Simulation summary

According to r2SCAN+rVV10, polar Pca2₁ ZrO₂ with cation-site fractions of 3.12% Ca and 6.25% Nb (σ = 0, single SQS configuration, Zr₂₉Nb₂CaO₆₄) has an average Z*_Born(Nb) of 6.27 e, an average Z*_Born(Zr) of 5.39 e, an average Z*_Born(Ca) of 2.59 e and an average Z*_Born(O) of -2.68 e.